Computed values

r²SCAN+D4 gives Cd substituting for As in beta-As2Te3 in R-3m (1 in 14) (remark: doubtful: it includes the strain energy of another functional's geometry) a substitutional energy of -0.71 eV.

SevenNet-l3i5 (machine-learned potential) gives the point defect Gd_Ba in Ruddlesden-Popper Ba2ZrO4 (1 of 10 replaced) a substitutional energy of -0.32 eV.

MACE-MPA-0 (machine-learned potential) gives the point defect Cl_O in pyrite-type lead(IV) oxide (1 of 16 replaced) a substitutional energy of 0.59 eV.

PET-OMAD-S (machine-learned potential) predicts that vanadium incorporated on the titanium sublattice in TiNi4Cu3 in Fmmm, No. 69 (1 of 4 replaced) has a substitutional energy of 0.95 eV.

r²SCAN gives the point defect Pt_In (4-fold site) in In3S4 in I41/amd, No. 141 (1 of 12 replaced) a substitutional energy of -0.12 eV.

r²SCAN+SOC gives Pb substituting for Al in Ni3ZnAl2 in P4/mmm (1 in 8) (remark: doubtful: it includes the strain energy of another functional's geometry) a substitutional energy of 3.19 eV.

r²SCAN+rVV10 gives the point defect Li_Cu in Rh4CuAl3 in Pmmm, No. 47 (1 of 4 replaced) a substitutional energy of -0.50 eV.

r²SCAN gives the point defect Ti_Zr (4-fold site) in Zr3GeO8 in I-42m, No. 121 (1 of 6 replaced) a substitutional energy of 1.52 eV.

HSE06 predicts that Zr substituting for Al (site 1 of 2) in D022 NbAl3 in I4/mmm (1 in 27) has a substitutional energy of 1.07 eV.

HSE06 predicts that the point defect Mo_Au in NiAs-type AuSn (1 of 16 replaced) has a substitutional energy of 1.89 eV.

HSE06 predicts that the point defect Rb_Ba in BaCa2Au2 in Cmc21, No. 36 (1 of 6 replaced) has a substitutional energy of 0.89 eV.

r²SCAN+SOC gives the point defect Cd_Si (next to 3 Co and 6 Ti) in TiCoSi in P-62m, No. 189 (1 of 9 replaced) (remark: doubtful: it includes the strain energy of another functional's geometry) a substitutional energy of 3.73 eV.

r²SCAN+rVV10 predicts that the point defect Ni_Pt (8-fold site) in Pt2AuZn7 in P3m1, No. 156 (1 of 6 replaced) has a substitutional energy of 1.47 eV.

LDA gives the point defect Si_Ge (4-fold site) in Ca2CuZn4Ge3 in C222, No. 21 (1 of 9 replaced) (remark: doubtful: it includes the strain energy of another functional's geometry) a substitutional energy of 0.08 eV.

PET-OMat-S (machine-learned potential) gives the point defect Se_I in rock-salt lithium iodide (1 of 27 replaced) a substitutional energy of 0.59 eV.

PET-MAD-S 1.6 (machine-learned potential) predicts that Cd substituting for Al (14-fold site) in PtNi2Al3 in P4/mmm (1 in 12) has a substitutional energy of 1.52 eV.

r²SCAN+D3(BJ)-ATM gives the point defect B_Ge (site 2 of 2) in ordered Sn0.25Ge0.75O2 in C2, No. 5 (1 of 6 replaced) (remark: doubtful: it includes the strain energy of another functional's geometry) a substitutional energy of 0.63 eV.

r²SCAN+rVV10 gives the point defect Ru_Rh in Sr3InRhO6 in R-3c, No. 167 (1 of 4 replaced) (remark: doubtful: the cell isn't fully relaxed) a substitutional energy of 0.56 eV.

r²SCAN+SOC predicts that the point defect Pd_Au in Y5Rh2Au in Fmmm, No. 69 (1 of 4 replaced) (remark: doubtful: it includes the strain energy of another functional's geometry) has a substitutional energy of 0.38 eV.

r²SCAN+SOC predicts that Pb substituting for Al in Ba2Al in I4/mmm (1 in 9) has a substitutional energy of -1.35 eV.

HSE06 predicts that the point defect Si_Al in BaCuZnAl in R3m, No. 160 (1 of 8 replaced) has a substitutional energy of 0.08 eV.

rev-vdW-DF2 gives the point defect Si_Ga (site 4 of 4) in Sc2TiGa9 in P4/mmm, No. 123 (1 of 18 replaced) (remark: doubtful: it includes the strain energy of another functional's geometry) a substitutional energy of 0.50 eV.

MS-PBEl gives the point defect Sn_Al in Mg2RhAl4Ge2 in C2/m, No. 12 (1 of 16 replaced) (remark: doubtful: it includes the strain energy of another functional's geometry) a substitutional energy of 1.03 eV.

PET-OMat-S (machine-learned potential) gives the point defect Ca_Ba in BaAg2Sb2 in Cmme, No. 67 (1 of 6 replaced) a substitutional energy of 0.89 eV.